Simulation summary

Formula  Symmetry  System  Functional  Remark  Result
polar o-HfO₂ (Pca21) with 12.5% La on the cation sublattice, 3.12% compensating vacancies on the O sublattice and sequential dopant filling of neighboring cation planes normal to the a axis  -  shift-across path via Pbcm (O crosses the cation planes), homogeneous reversal, Hf₂₈La₄O₆₂ cell, zero stress  r2SCAN meta-GGA  the same calculation in r2SCAN+rVV10 missed its lab check; includes an atom's hop to another site; real films switch at far lower fields  intrinsic coercive field from the path's steepest slope (forward) 19.6 MV/cm; intrinsic coercive field from the path's steepest slope (backward) 19.7 MV/cm
N₂O* → NO* + N* on Ru(0001) precovered with 2.9 tmm nm⁻²  -  1.02 nm² cell, tmm: trimethylenemethane  rev-vdW-DF2  not checked against measurements  reaction energy (each species adsorbed separately) -2.04 eV
c-In₂O₃  -  As_O, charge +2, spin 1/2, about C1 symmetry, nucleus: In with 5 O at 2.09 to 2.24 Å and 1 As at 2.76 Å, 2.76 Å from the atom with the most spin  r²SCAN on HSE06 geometries  this charge is never the stable one  quadrupole coupling eQVzz/h of ¹¹⁵In 213 MHz; net spin on the atom (in its Voronoi cell) 0.039 electrons
reaction Ni(Cp)* + H* → Ni* + CpH* on Al-terminated NiAl(100)  -  -  r²SCAN+rVV10//rev-vdW-DF2  the same calculation in rev-vdW-DF2 missed its lab check; the saddle is only one stage's, and another may be higher; DFT didn't follow the whole path  activation barrier from the separately adsorbed reactants 1.92 eV
beta-Ga₂O₃  #12  S_O-V_O complex, at O sites with 3 Ga neighbors (average 1.91 Å) and 3 Ga neighbors (average 1.91 Å), spin moment 0 μB in the +2 charge state and 1 μB in the +1 charge state, with the +2 charge state in a metastable structure  HISS  one charge is never the lowest (negative U); such values missed their lab check  vertical photoionization energy (electron release from charge +1) 2.97 eV
Si dangling bond with three O back-bonds plus an added F atom near the interface between SiO₂ and Si(001), model 2  -  in the amorphous SiO₂, 2.6 Å away from interface 1  r2SCAN meta-GGA  one site in one model; the site was built around H, so may be tight; a lower structure may be missing; not checked against measurements  passivation reaction energy (negative if exothermic) exchanging atoms with F2 molecules (Fermi level at mid-gap of Si) -6.26 eV; passivation reaction energy (negative if exothermic) from HF, releasing 1/2 H2 (Fermi level at mid-gap of Si) -3.44 eV
amorphous In-Zn oxide (In:Zn = 1:5)  -  O atom (bonded to 1 In and 3 Zn; 3.94 Å from the defect) at an O vacancy (charge +2; the missing O was bonded to 2 In and 2 Zn; nearest metals Zn at 2.3 Å, Zn at 2.4 Å, In at 2.4 Å, In at 2.7 Å and Zn at 2.9 Å)  LAK on r²SCAN geometries  such values missed their lab check; a learned potential made the glass  quadrupole coupling C_Q of ¹⁷O -3.19 MHz
Al  #225  atomic N adsorbate on the (111)-oriented surface, unreconstructed stepped (332) surface, 13.1 Å wide terraces, close-packed B steps with triangular microfacets, N adsorbed in hcp hollows at the terrace center every 8.5 Å parallel to the step, each bound to 3 terrace Al  r²SCAN+rVV10 on rescaled PBEsol geometries  not checked against measurements  energy relative to its best terrace site 0.13 eV
gas-phase oxidative addition CuCp + HCl → CuHCpCl  -  -  ωB97X-D3(BJ)  a species has a lower, rearranged form; the path may end in a higher isomer of the product; a species is a high-lying triplet, not what would really form  reaction entropy at 298 K and 1 bar -91.0 J/(mol K); zero-point contribution to the reaction enthalpy -1.9 kJ/mol
AlN  -  Ag_Al, charge -1, spin 1/2, about C3v symmetry, nucleus: N with 3 Al at 1.86 to 1.87 Å and 1 Ag at 2.14 Å, with the most spin  HSE06 hybrid DFT  -  isotropic ¹⁴N hyperfine coupling a 21.5 MHz; axial ¹⁴N hyperfine coupling b (A∥ = a + 2b) 18.8 MHz; quadrupole coupling eQVzz/h of ¹⁴N 3.48 MHz; field-gradient asymmetry η 0.00; net spin on the atom (in its Voronoi cell) 0.372 electrons; net s spin on the atom (in its PAW sphere) 0.012 electrons
Al substituting for Si at the coincidence interface of Si-terminated NiSi2(111) with O-terminated α-quartz SiO2(0001)  -  one solute atom per 0.88 nm², matched at 7:4 surface cells, rotated by 19.1°, SiO2 strained by 2.4% and 2.4%  r2SCAN meta-GGA  not checked against measurements; an idealized interface, with no sites tried inside the SiO2; the partner has distorted; the conductor would break within itself first; the bare oxygen-rich face may have a lower form  free-surface segregation energy from a substitutional site in bulk NiSi2 (negative if bound) (solute on the NiSi2 fracture surface) 0.44 eV
single adatom of Ir on a one-layer-thick WS₂ sheet  -  -  HSE06//r²SCAN+rVV10  the same calculation in r2SCAN+rVV10 missed its lab check on barriers  hopping diffusion barrier in the easiest direction 0.934 eV
interstitial C at the coincidence interface of C54 TiSi2(001) with N-terminated TiN(111)  -  one solute atom per 1.38 nm², matched at 7:19 surface cells, rotated by 4.2°, TiN strained by -3.1% and -3.6%, with a the shortest axis and c the longest  GGA-PBEsol  not checked against measurements; an idealized interface, with no sites tried inside the TiN  segregation energy from an interstitial site in bulk TiSi2 (negative if bound) (most stable site) -1.60 eV
clean alpha-Al₂O₃ (0001)  -  band of the Hf-Cl stretch of Cl bonded to Hf (mixed with the motion of the slab's own bonds; 2 modes per cell) at the reacting site after the step HfCl4 → HfCl3* + Cl*, 1.4 nm² surface cell  r²SCAN+rVV10  other bonds also changed, which the equation doesn't show; the product may have lower forms; less sure, as it couples to atoms that were held  share of the named motion in the band 46 %
amorphous In-Ga-Zn oxide (In:Ga:Zn = 1:1:4)  -  O atom (bonded to 2 In and 2 Zn; 3.79 Å from the defect) at interstitial H (charge -1; as a hydroxyl; nearest metals Ga at 2.5 Å, Zn at 2.6 Å, Zn at 2.6 Å, Zn at 2.9 Å and Ga at 2.9 Å)  r2SCAN meta-GGA  not checked against measurements; a learned potential made the glass; it may ionize in a larger cell; metals trap two of the electrons, and in HSE06 such forms are almost never as stable as charge +1; without the cell's charged background, about 0.2 eV higher per unit of positive charge; with the core hole its sign may differ  initial-state O 1s binding-energy shift (relative to its element's mean in the defect-free film) 0.13 eV; initial-state O 1s binding-energy shift (relative to the same atom without the defect) 0.02 eV
Pd₂Al₃  #164  freestanding 0.21-nm-thick (11-20)-oriented thin film, 1 monolayer  RPBE on rescaled r²SCAN geometries  this method missed its lab check on elements' work functions  work function 4.25 eV